Simulation summary

* single Mo adatom on a 1-ML pseudomorphic Pd overlayer on Cu(100): r²SCAN+rVV10 (remark: not checked against measurements; the adatom is metastable, as it's lower once it enters or rearranges the surface; the adatom is partly embedded, or the surface buckles under it; probably depends on the cell's size; functionals disagree on its spin; the added element's arrangement is assumed) activation energy for adatom hopping along the easiest direction 0.469 eV, barrier for replacement of a surface-layer atom by the adatom (exchange process) 0.500 eV
* lone Si atom on otherwise adsorbate-free θ-TaN(0001) with Ta as the outermost layer: RPBE (remark: the same calculation in r2SCAN+rVV10 missed its lab check on barriers) activation energy for adatom hopping along the easiest direction 0.388 eV
* a single Cu adatom on fcc Co(100): RPBE (remark: the same calculation in r2SCAN+rVV10 missed its lab check on barriers) activation energy for adatom hopping along the easiest direction 0.389 eV
* single Cu atom adsorbed on Ru(0001): r²SCAN+rVV10 (remark: this method missed its lab check on barriers; the program warned about an electronic state) activation energy for adatom hopping along the easiest direction 0.125 eV
* single Hf adatom on the Hf(0001) surface: RPBE (remark: the same calculation in r2SCAN+rVV10 missed its lab check on barriers; the slab's magnetism may be an artefact) activation energy for adatom hopping along the easiest direction 0.068 eV
* single Ta atom adsorbed on Pt(111): GGA-PBEsol (remark: the same calculation in r2SCAN+rVV10 missed its lab check on barriers) activation energy for adatom hopping along the easiest direction 0.258 eV
* single Ru atom adsorbed on the Rh(111) surface at a biaxial tensile strain of 3%: GGA-PBEsol (remark: not checked against measurements; functionals disagree on its spin) activation energy for adatom hopping along the easiest direction 0.502 eV
* isolated Mo(ads) on biaxially strained Ir(111) (ε = −3%, compressive): GGA-PBEsol (remark: not checked against measurements) activation energy for adatom hopping along the easiest direction 0.466 eV
* one Zr adatom on unpassivated Si(100) with buckled Si–Si dimers in a p(2×2) arrangement: r²SCAN+rVV10 (remark: this method missed its lab check on barriers; may depend on the cell and k-mesh) activation energy for adatom hopping along the easiest direction 1.854 eV
* one Mo adatom on Mo(110) with substitutional Ga at x = 0.25 in the first atomic layer: RPBE (remark: not checked against measurements; the added element's arrangement is assumed) activation energy for adatom hopping along the easiest direction 1.252 eV, barrier for replacement of a surface-layer atom by the adatom (exchange process) 1.060 eV
* isolated Cu(ads) on biaxially strained Ta(110) (ε = −1.5%, compressive): r²SCAN+rVV10 (remark: not checked against measurements) activation energy for adatom hopping along the easiest direction 0.302 eV
* graphene-supported single Al adatom: r²SCAN+rVV10 (remark: this method missed its lab check on barriers) activation energy for adatom hopping along the easiest direction 0.102 eV
* one Al adatom on Al(111) with substitutional Si at x = 0.25 in the first atomic layer: GGA-PBEsol (remark: not checked against measurements; the added element's arrangement is assumed) activation energy for adatom hopping along the easiest direction 0.306 eV, barrier for replacement of a surface-layer atom by the adatom (exchange process) 0.532 eV
* single Ir atom adsorbed on W(100): RPBE (remark: the same calculation in r2SCAN+rVV10 missed its lab check on barriers) activation energy for adatom hopping along the easiest direction 1.161 eV, activation energy for surface diffusion by hopping, second-lowest-barrier direction 1.207 eV, barrier for replacement of a surface-layer atom by the adatom (exchange process) 1.480 eV